[r2SCAN+rVV10] pristine Mo(110), inhibitor layer of octylphosphonic acid (bound by OctPO3H2 → PC8H18O3* + ½ H2), surface cell area 1.54 nm², 0.7 molecules nm⁻²: mean oxygen-molybdenum bond length to the surface = 2.28 Å, mean Q_Bader of a molecule's largest adsorbed fragment = -0.88 e, change in the surface-normal dipole moment per cell compared with the uninhibited surface, positive if its positive end is on the vacuum side = 0.76 e Å